First-principles data

Calculations on C24H16F4I2N2 in P-1 (-1.2% uniaxial strain along [010]) with rVV10 (remark: doubtful: the cells may differ in a second way, such as a distortion that only some of them made, so their differences needn't come from the stated change) yield an average lateral strain of 0.826 %.
Calculations on Pd6NiBi in P4/mmm (+2% uniaxial strain along [001]) with DFT (PBEsol) yield an average lateral strain of -0.841 %.
Calculations on rhombohedral CdIn2SiO6 in R3, #146 (uniaxial strain ∥ [0001]: +4.5%) with r2SCAN meta-GGA yield an average lateral strain of -0.925 %.
Calculations on Au2SnSb in P4/mmm (-1.6% uniaxial strain along [110]) with r2SCAN meta-GGA yield an average lateral strain of 0.298 %.
Calculations on rhombohedral ordered Ge1.5Si1.5N4 in R3, #146 (uniaxial strain ∥ [0001]: -3%) with HSE06 hybrid DFT yield an average lateral strain of 0.607 %.
Calculations on trigonal NbV5 in P-3m1, #164 (uniaxial strain ∥ [0001]: +2%) with r2SCAN meta-GGA yield an average lateral strain of -0.818 %.
Calculations on trigonal InGa4AlN6 in P3, #143 (uniaxial strain ∥ [0001]: -1.5%) with r2SCAN meta-GGA yield an average lateral strain of 0.333 %.
With DFT (PBEsol), we obtain for tetragonal In5AlP2As4 in P4mm, #99 (uniaxial strain ∥ [110]: +2%) an average lateral strain of -0.374 %.
With DFT (PBEsol), we obtain for tetragonal CrFe5Al2 in I4/mmm, #139 (uniaxial strain ∥ [001]: +2.4%) an average lateral strain of -0.915 %.
Calculations on rhombohedral LuZnPO in R-3m, #166 (uniaxial strain ∥ [0001]: -1.2%) with HSE06 hybrid DFT yield an average lateral strain of 0.244 %.
With r2SCAN meta-GGA, we obtain for NbSn in I4/mmm (+1.6% uniaxial strain along [001]) an average lateral strain of -0.355 %.
Calculations on rhombohedral IrIn6O12 in R-3, #148 (uniaxial strain ∥ [0001]: +1%) with r2SCAN meta-GGA yield an average lateral strain of -0.324 %.
Calculations on rhombohedral bismuth in R-3m, #166 (uniaxial strain ∥ [11-20]: -1.5%) with r2SCAN meta-GGA yield an average lateral strain of 0.628 %.
Calculations on tetragonal Co9B2Ge4 in I-42m, #121 (uniaxial strain ∥ [001]: +3%) with r2SCAN meta-GGA yield an average lateral strain of -0.783 %.
Calculations on trigonal YSc2S3 in P-3m1, #164 (uniaxial strain ∥ [11-20]: -2%) with r2SCAN meta-GGA yield an average lateral strain of 0.669 %.
Calculations on KAgC2N2 in R-3m (-1% uniaxial strain along [1-100]) with DFT (PBEsol) yield an average lateral strain of 0.219 %.